Calculated properties

| Crystal | Case | Method | Remark | Unit-cell parameter a [Å] | b [Å] | Cell length c [Å] |
|---|---|---|---|---|---|---|
| Pca2₁ ZrO₂ with La on 6.25% and Nb on 6.25% of the cation sites | (001) film, 0% epitaxial strain, one Zr₂₈La₂Nb₂O₆₄ SQS supercell | PBEsol | not checked against measurements | 5.278 | 5.086 | 5.105 |